With r²SCAN on r²SCAN+rVV10 geometries, we obtain for a free-standing (101) slab of tetragonal (P42/nmc) Hf0.5Zr0.5O2 with 6 cation layers (indexed on a 3.6 × 3.6 × 5.2 Å cell, Hf and Zr in alternate planes, bare, doped with 2 N for O and 1 O vacancy per 45 Å² cell, dopants in the second cation layer) (remark: the same calculation in r2SCAN+rVV10 missed its lab check; the doped film is only metastable; the doped film is only metastable with the dopants in the middle) an energy of segregation from the center of the slab (negative if exothermic) of -0.590 eV per N.